Calculated properties

rVV10 gives antimony substituting for tellurium (6-fold site) in Bi2Te3-type In2Te3 in #166 (substitution level 1/21) a substitution energy of 0.7 eV.

SevenNet-0 (machine-learned potential) predicts that a neutral vacancy on the yttrium sublattice in Y2Ni4AuAs3 in #115 (30-atom supercell, elemental reference states) has a formation energy of 3.6 eV.

PBEsol gives indium substituting for aluminum in Rh2PtAl in #119 (substitution level 1/8) a density of states within about 0.4 eV of the Fermi level of 0.998 states/eV per atom.

HSE06 predicts that LuHOSe in #11 has a lattice constant a of 5.615 Å, a lattice constant b of 3.935 Å, a lattice constant c of 6.375 Å, a density of 7.005 g/cm³, a mean distance to the nearest neighbour of 1.751 Å and a mean distance from Lu to its 3 nearest neighbours of 2.315 Å.